First-principles data

FrRbK₂Br₄ (P2/m) by r²SCAN → Hill-averaged shear modulus GH 6.95 GPa, Hill-averaged Young's modulus 17.90 GPa, polycrystalline Poisson's ratio ν (Hill average) 0.288, polycrystalline P-wave velocity 2.564 km s⁻¹, S-wave velocity of the polycrystalline material 1.398 km s⁻¹, ΘD (elastic) 134.4 K
MnSeTe (P3m1) by rVV10 → net magnetization 1.0 μB/atom
Sc₆CuTe₂ (P6̄2m) by HSE06 → DOS within ~0.4 eV of EF 0.715 states/eV per atom
Ti₂Co₃Al (P4/mmm), neutral V_Co center (next to 4 Al and 4 Ti), supercell size: 24 atoms by LDA → DOS within ~0.4 eV of EF 1.012 states/eV per atom, spin polarization ratio near the Fermi energy 1.84 %, total spin magnetic moment of the cell 1.153 Bohr magnetons, maximum spin magnetic moment on a single atom 0.268 Bohr magnetons
K₄OBr₂(100) (I4/mmm), slab thickness = 12.8 Å by PBEsol+D3 → calculated Eg 1.0 eV
TaFe₂Ni₉ (P4/mmm), neutral Ta_Fe center, supercell size: 48 atoms by PBEsol → DOS within ~0.4 eV of EF 0.709 states/eV per atom, spin polarization ratio near the Fermi energy -50.42 %, total spin magnetic moment of the cell 33.28 Bohr magnetons, maximum spin magnetic moment on a single atom 3.058 Bohr magnetons
Ti₅C₄O (R3̄m), neutral V_C center (site 2 of 2), supercell size: 40 atoms by r2SCAN+rVV10 → DOS within ~0.4 eV of EF 0.320 states/eV per atom
K₂PbCr₂O₈ (R3̄m), neutral V_O center (site 2 of 2), supercell size: 26 atoms by HSE06 (remark: doubtful) → calculated widest band gap in the vicinity of the Fermi level 1.261 eV